Calculated properties

Compound; Symmetry; System; Theory; Remark; Calculated Eg^dir [eV]
Pm2O3; P-3m1; -; DD-RSH-CAM; 4f levels left out; 6.743
Ag2MgGeSe3Te; Cm; -; SG4; doubtful: the gap is so narrow that the bands may be crossed or inverted; 0.038
ZrSnPt2S8; C2/m; -; DFT (r2SCAN); -; 1.103
C7H8N4Se; P21; -; DSH; -; 4.611
C8H6N2O2S4; P-1; under 6 GPa pressure; r2SCANh; -; 1.250
Bi2Se2ICl; P3m1; -; DD-RSH-CAM; -; 1.723
Hf2Zr2Se7Te; Cm; under 1.5 GPa pressure; DFT (r2SCAN); doubtful: the gap is so narrow that the bands may be crossed or inverted; 0.053
SrZnSi2O6; R-3; at the lattice parameters of SrZnC2O6; DD-r2SCANH; -; 8.261